First-principles data

| Compound | Symmetry | Functional | Result |
|---|---|---|---|
| Hf$_{4}$Fe$_{7}$Ge$_{6}$ | Im$\bar{3}$m, No. 229 | r2SCAN | Ge quadrupolar coupling constant C$_{Q}$ (absolute value) 25.7 MHz; highest-frequency Ge NQR line 4.27 MHz |
| CsCuSbSe$_{3}$ | P2$_{1}$/m, No. 11 | r²SCAN+rVV10 | Cu quadrupolar coupling constant C$_{Q}$ (absolute value) 22.6 MHz; highest-frequency Cu NQR line 12.5 MHz; V$_{zz}$ at the Sb nucleus -1.20 ×10²¹ V/m²; asymmetry parameter of the electric field gradient at Sb 0.70; Sb quadrupolar coupling constant C$_{Q}$ (absolute value) 15.7 MHz; highest-frequency Sb NQR line 4.36 MHz |
| Ca$_{2}$Au$_{4}$InGe$_{3}$ | P$\bar{4}$m2, No. 115 | r2SCAN | In quadrupolar coupling constant C$_{Q}$ (absolute value) 144 MHz; highest-frequency In NQR line 23.9 MHz |
| LiCa2IO6 | P21/c | r2SCAN | Ca quadrupolar coupling constant C$_{Q}$ (absolute value) 2.23 MHz; highest-frequency Ca NQR line 0.473 MHz; V$_{zz}$ at the I nucleus 0.60 ×10²¹ V/m²; asymmetry parameter of the electric field gradient at I 0.89; I quadrupolar coupling constant C$_{Q}$ (absolute value) 10.0 MHz; highest-frequency I NQR line 2.70 MHz |
| KNa$_{2}$Tl$_{3}$Br$_{6}$ | C2/m, No. 12 | r²SCAN+rVV10 | Na quadrupolar coupling constant C$_{Q}$ (absolute value) 0.686 MHz; highest-frequency Na NQR line 0.361 MHz |
| BeIBr | Ima2 | r²SCAN+rVV10 | I quadrupolar coupling constant C$_{Q}$ (absolute value) 562 MHz; highest-frequency I NQR line 166 MHz; V$_{zz}$ at the Br nucleus -23.3 ×10²¹ V/m²; asymmetry parameter of the electric field gradient at Br 0.03; Br quadrupolar coupling constant C$_{Q}$ (absolute value) 174 MHz; highest-frequency Br NQR line 86.9 MHz |
| LaRu$_{4}$P$_{4}$ | P4/mmm, No. 123 | r2SCAN | Ru quadrupolar coupling constant C$_{Q}$ (absolute value) 69.0 MHz; highest-frequency Ru NQR line 20.3 MHz |
| SrNi | Cmcm, No. 63 | r2SCAN | Ni quadrupolar coupling constant C$_{Q}$ (absolute value) 11.0 MHz; highest-frequency Ni NQR line 5.54 MHz |
| CaRhPd$_{2}$B | P4/mmm, No. 123 | r2SCAN | B quadrupolar coupling constant C$_{Q}$ (absolute value) 0.372 MHz; highest-frequency B NQR line 0.186 MHz |
| La$_{2}$Ni$_{4}$AlP$_{3}$ | P$\bar{4}$m2, No. 115 | r2SCAN | Al quadrupolar coupling constant C$_{Q}$ (absolute value) 12.1 MHz; highest-frequency Al NQR line 3.62 MHz |
| CuGaCrO4 | P4122 | r²SCAN+U | Ga quadrupolar coupling constant C$_{Q}$ (absolute value) 10.4 MHz; highest-frequency Ga NQR line 5.51 MHz; V$_{zz}$ at the Cr nucleus -1.18 ×10²¹ V/m²; asymmetry parameter of the electric field gradient at Cr 0.67; Cr quadrupolar coupling constant C$_{Q}$ (absolute value) 4.28 MHz; highest-frequency Cr NQR line 2.29 MHz |
| Mn$_{2}$IBr$_{3}$ | P$\bar{3}$m1, No. 164 | r²SCAN+U+rVV10 | Br quadrupolar coupling constant C$_{Q}$ (absolute value) 32.9 MHz; highest-frequency Br NQR line 17.1 MHz |
| C$_{8}$H$_{11}$ClCuN$_{2}$O$_{3}$S | P$\bar{1}$, No. 2 | r²SCAN+rVV10 | S quadrupolar coupling constant C$_{Q}$ (absolute value) 5.11 MHz; highest-frequency S NQR line 2.68 MHz; V$_{zz}$ at the Cl nucleus 10.2 ×10²¹ V/m²; asymmetry parameter of the electric field gradient at Cl 0.81; Cl quadrupolar coupling constant C$_{Q}$ (absolute value) 20.1 MHz; highest-frequency Cl NQR line 11.1 MHz |
| Ta$_{3}$NbCo$_{2}$ | Fmm2, No. 42 | r2SCAN | Co quadrupolar coupling constant C$_{Q}$ (absolute value) 9.32 MHz; highest-frequency Co NQR line 1.98 MHz |
| CaAu10Bi | Pmmm | r2SCAN | Bi quadrupolar coupling constant C$_{Q}$ (absolute value) 203 MHz; highest-frequency Bi NQR line 33.5 MHz |
| SrHfO$_{3}$ | R$\bar{3}$, No. 148 | r2SCAN | Hf quadrupolar coupling constant C$_{Q}$ (absolute value) 302 MHz; highest-frequency Hf NQR line 64.7 MHz; V$_{zz}$ at the O nucleus 0.97 ×10²¹ V/m²; asymmetry parameter of the electric field gradient at O 0.86; O quadrupolar coupling constant C$_{Q}$ (absolute value) 0.601 MHz; highest-frequency O NQR line 0.163 MHz |